Calculated properties

DFT (r2SCAN) predicts that KLi$_3$GeO$_4$ in #2 has a mean electron effective mass of 0.54 electron masses.
r2SCAN+rVV10 predicts that C$_{18}$H$_{12}$CuN$_2$O$_2$ in #14 has a mean electron effective mass of 26.00 electron masses.
DFT (r2SCAN) predicts that K$_2$LiAl$_3$F$_{12}$ in #166 has a mean electron effective mass of 0.61 electron masses.
r2SCAN+rVV10 predicts that BaLaCuTe3 in Cmcm has a mean electron effective mass of 0.56 electron masses.